Computed values

[PBE] alpha-GaPO4 (P3121), +2% biaxial strain in the (0001) plane, other dimensions held (remark: doubtful): hole mass (harmonic mean over directions) = 5.588 m_e
[PBEsol+U] tetragonal ordered Sr0.5Ca0.5HfO3 (P4/mmm) (remark: doubtful): hole mass (harmonic mean over directions) = 1.232 m_e
[PBEsol] CaMnC2O6 (R-3) (remark: doubtful): hole mass (harmonic mean over directions) = 3.567 m_e
[PBEsol] hexagonal Ga1 Lu2 S6 Sc1 (P-6m2): hole mass (harmonic mean over directions) = 0.287 m_e
[PBE] wurtzite ZnTe (P63mc): hole mass (harmonic mean over directions) = 0.215 m_e; vs expt.: ZnTe (zincblende, F-43m): hole mass = 0.6 m_e
[LDA] Zr3TiO8 (Amm2), at 4 GPa (remark: doubtful): hole mass (harmonic mean over directions) = 1.641 m_e
[PBE+D3(BJ)] hexagonal Al1 As6 B5 (P-6m2): hole mass (harmonic mean over directions) = 0.427 m_e
[LDA] orthorhombic Cs2S3 (dicesium trisulfide) (Cmc21): hole mass (harmonic mean over directions) = 2.378 m_e
[PBEsol] monoclinic ordered Sn0.25Ge0.75O2 (C2/m), +0.5% uniaxial strain along [001]: hole mass (harmonic mean over directions) = 1.319 m_e
[LDA] orthorhombic ordered PbZr0.5Ti0.5O3 (Pmm2) (remark: doubtful): hole mass (harmonic mean over directions) = 0.513 m_e
[PBEsol] 1:2 ordered perovskite barium magnesium niobate (remark: doubtful): hole mass (harmonic mean over directions) = 1.203 m_e
[r2SCAN] trigonal Al1 As2 Ga2 Sb1 (P3m1) (remark: doubtful: the gap is so narrow that the bands may be inverted): hole mass (harmonic mean over directions) = 0.119 m_e
[r2SCAN] monoclinic Cl1 F1 K2 O4 S2 (Pm), -3% uniaxial strain along [100], other dimensions held (remark: doubtful): hole mass (harmonic mean over directions) = 0.526 m_e
[LDA] trigonal Rb2SnF6 (rubidium hexafluorostannate) (P-3), +1.8% shear strain between [0001] and [1-100] (remark: doubtful): hole mass (harmonic mean over directions) = 5.726 m_e
[LAK] tetragonal Ca2 La1 Li1 O12 Ti4 (I4/mmm), at 16 GPa (remark: doubtful): hole mass (harmonic mean over directions) = 1.196 m_e
[r2SCAN] orthorhombic Si2 Sn1 (Imm2), +1.12% shear strain between [010] and [001]: hole mass (harmonic mean over directions) = 0.152 m_e, energy relative to the unstrained cell = 0.579 meV/atom, shear stress = 0.672 GPa
[PBE] rhombohedral Ba1 O8 P2 Sr2 (R-3m), +3% biaxial strain in the (0001) plane: hole mass (harmonic mean over directions) = 2.198 m_e, energy relative to the unstrained cell = 10.04 meV/atom, mean in-plane stress, positive in tension = 3.938 GPa
[LDA] rhombohedral ordered In0.5Al0.5SnO3 (R3), -0.5% biaxial strain in the (0001) plane: hole mass (harmonic mean over directions) = 2.273 m_e
[PBE] monoclinic Cd1 S3 Se3 Zn5 (Cm), -1.5% biaxial strain in the (001) plane, other dimensions held: hole mass (harmonic mean over directions) = 0.347 m_e
[PBEsol] tetragonal Be4 Hg1 Te5 (I-4): hole mass (harmonic mean over directions) = 0.279 m_e
[LDA] NaCl-type strontium sulphide, at 4.5 GPa: hole mass (harmonic mean over directions) = 0.480 m_e
[PBEsol] hexagonal Al2 O5 Zn2 (P63/mmc), -2% biaxial strain in the (10-10) plane: hole mass (harmonic mean over directions) = 1.804 m_e, energy relative to the unstrained cell = 7.258 meV/atom, mean in-plane stress, positive in tension = -5.492 GPa
[mBJ] rhombohedral O6 Se1 Tl6 (R-3): hole mass (harmonic mean over directions) = 1.319 m_e
[PBE+D3(BJ)] trigonal ordered SnS1.5Se0.5 (P3m1): hole mass (harmonic mean over directions) = 0.602 m_e
[PBEsol] TaNbV2O10 (P4), +2.25% shear strain between [100] and [001] (remark: doubtful): hole mass (harmonic mean over directions) = 1.666 m_e
[PBE] tetragonal ordered Cs0.5Rb0.5Cl0.75Br0.25 (P4mm) (remark: doubtful): hole mass (harmonic mean over directions) = 1.900 m_e
[revPBE+D3] rhombohedral ordered MgSn0.5Ge0.5O3 (R3), +2% uniaxial strain along [11-20], other dimensions held (remark: doubtful): hole mass (harmonic mean over directions) = 2.019 m_e
[PBEsol] rhombohedral Ge5 N8 Zr1 (R-3m): hole mass (harmonic mean over directions) = 0.398 m_e
[PBE] tetragonal La2 S2 Te1 (I4/mmm), at 6 GPa: hole mass (harmonic mean over directions) = 0.318 m_e
[r2SCAN] sinoite (disilicon dinitride oxide): hole mass (harmonic mean over directions) = 2.430 m_e
[PBE] tetragonal Cd1 O2 Sn1 (P4mm), at 6 GPa (remark: doubtful: the gap is so narrow that the bands may be inverted): hole mass (harmonic mean over directions) = 0.538 m_e
[r2SCAN] delafossite AgTaN2, +1% biaxial strain in the (11-20) plane, other dimensions held: hole mass (harmonic mean over directions) = 0.352 m_e, energy relative to the unstrained cell = 3.724 meV/atom, mean in-plane stress, positive in tension = 4.641 GPa